Formula & Case & Functional & Remark & Result \\
\hline
Si$_{46}$N$_{32}$C$_{26}$H$_{28}$ model of a-SiCN:H at 21 at% H & reaction Si-C + HF → Si-F + H-C of one molecule with one Si-C bond, at one 1.91 Å Si–C linkage selected for a low-energy final state, target Si bonded to 2 N and 2 C, leaving C to 1 H and 3 Si, with Si–C–X angles of 84°, 114° and 122° & transition-state theory on r2SCAN+rVV10 & not checked against measurements; the glass is a bond-switching model; no tunnelling or back reaction & lg A at 25 °C (prefactor A in s⁻¹, incl. ZPVE contribution) 13.9; lg A at 400 °C (prefactor A in s⁻¹, incl. ZPVE contribution) 13.2; lg A at 900 °C (prefactor A in s⁻¹, incl. ZPVE contribution) 13.0 \\
amorphous SiOCN with 11 at.% H (Si$_{40}$O$_{40}$N$_{18}$C$_{10}$H$_{14}$ model) & reaction Si-O + NH3 → Si-NH2 + H-O of one molecule with one Si-O bond, attack at the Si of one SiO3N1 unit, 1.62 Å bond taken as typical, leaving O shared by 2 Si with a bridging angle of 120° & transition-state theory on r2SCAN+rVV10 & not checked against measurements; the glass is a bond-switching model; the attacked bond doesn't fully break; no tunnelling or back reaction & lg A at 25 °C (prefactor A in s⁻¹, incl. ZPVE contribution) 11.8; log10 of the first-order rate constant in s⁻¹ at 400 °C for a molecule adjacent to the bond -12.0; log10 of the reaction rate per bond in s⁻¹ at 400 °C, in equilibrium with the gas at 1 bar -14.2; lg A at 400 °C (prefactor A in s⁻¹, incl. ZPVE contribution) 11.2; log10 of the first-order rate constant in s⁻¹ at 900 °C for a molecule adjacent to the bond -2.3; log10 of the reaction rate per bond in s⁻¹ at 900 °C, in equilibrium with the gas at 1 bar -6.0 \\
P-doped amorphous SiO2 (PSG) with eight Si atoms for every P atom (simulation cell Si$_{32}$P$_{4}$O$_{74}$) & reaction P-O + HF → P-F + H-O of one molecule with one P-O bond, P–O scission at a site chosen as representative, 1.56 Å bond, target P bound to 4 O, leaving-group O shared by 1 P and 1 Si with a bridging angle of 143° & transition-state theory on r2SCAN+rVV10 & not checked against measurements; the glass is a bond-switching model; other bonds change too; the highest of 3 saddles; the H passes by way of another atom; a higher saddle may lie on the way; no tunnelling or back reaction & lg A at 900 °C (prefactor A in s⁻¹, incl. ZPVE contribution) 11.8 \\
MgSiO$_{3}$ glass & reaction Si-O + NH3 → Si-NH2 + H-O of one molecule with one Si-O bond, single site picked for low TS energy, d(Si–O) = 1.65 Å, attacked Si coordination 4 O, leaving O coordination 1 Si + 2 Mg, angles to the bond at that O = 93°, 113° & transition-state theory on r2SCAN+rVV10 & not checked against measurements; a learned potential made the glass; other bonds change too; the highest of 2 saddles; includes the molecule's move from another atom, where it may react more easily; rough, as the saddle's unstable mode wasn't resolved; no tunnelling or back reaction & lg A at 25 °C (prefactor A in s⁻¹, incl. ZPVE contribution) 12.8; lg A at 400 °C (prefactor A in s⁻¹, incl. ZPVE contribution) 12.7; lg A at 900 °C (prefactor A in s⁻¹, incl. ZPVE contribution) 12.7 \\
silicon-rich hydrogenated amorphous silicon nitride (SiN:H) with 13% H (modelled as Si52N56H16) & reaction Si-Si + H2O → Si-OH + H-Si of one molecule with one Si-Si bond, at one 2.34 Å bond picked as typical, with the attacked Si bonded to 3 N and 1 Si, and the leaving Si to 2 N and 2 Si at angles of 98°, 118° and 121° to the bond & transition-state theory on r2SCAN+rVV10 & not checked against measurements; the glass is a bond-switching model; leaves out any barrier to the bond's final parting; no tunnelling or back reaction & lg A at 900 °C (prefactor A in s⁻¹, incl. ZPVE contribution) 13.6 \\
organosilicate glass (SiCOH) with CH3/Si = 1/3 (Si$_{30}$C$_{10}$O$_{55}$H$_{30}$ model) & reaction Si-O + H2O → Si-OH + H-O of one molecule with one Si-O bond, single typical site: bond length 1.62 Å, Si under attack with 4 O neighbors, departing O with 2 Si neighbors and a bond angle of 132° & transition-state theory on r2SCAN+rVV10 & not checked against measurements; the glass is a bond-switching model; no tunnelling or back reaction & lg A at 900 °C (prefactor A in s⁻¹, incl. ZPVE contribution) 11.5 \\
porous carbon-doped oxide (SiCOH) with a methyl-to-silicon ratio of 2:3 (Si$_{27}$C$_{18}$O$_{45}$H$_{54}$ supercell) & reaction Si-O + NH3 → Si-NH2 + H-O of one molecule with one Si-O bond, a single 1.64 Å bond, picked for its low TS energy, between the attacked Si (bound to 3 O, 1 C) and the leaving O (bound to 2 Si, bond angle 131°) & transition-state theory on r2SCAN+rVV10 & not checked against measurements; the glass is a bond-switching model; no tunnelling or back reaction & lg A at 900 °C (prefactor A in s⁻¹, incl. ZPVE contribution) 10.9 \\
SiO$_{2}$ glass & reaction Si-O + HF → Si-F + H-O of one molecule with one Si-O bond, single 1.63 Å bond picked for low TS energy, attacked Si 4-fold coordinated by O, leaving O 2-fold coordinated by Si, bond angle at that O 125° & transition-state theory on r2SCAN+rVV10 & not checked against measurements; a learned potential made the glass; no tunnelling or back reaction & lg A at 25 °C (prefactor A in s⁻¹, incl. ZPVE contribution) 13.3; log10 of the first-order rate constant in s⁻¹ at 400 °C for a molecule adjacent to the bond 5.7; log10 of the reaction rate per bond in s⁻¹ at 400 °C, in equilibrium with the gas at 1 bar 2.3; lg A at 400 °C (prefactor A in s⁻¹, incl. ZPVE contribution) 12.5; log10 of the first-order rate constant in s⁻¹ at 900 °C for a molecule adjacent to the bond 8.3; log10 of the reaction rate per bond in s⁻¹ at 900 °C, in equilibrium with the gas at 1 bar 3.7 \\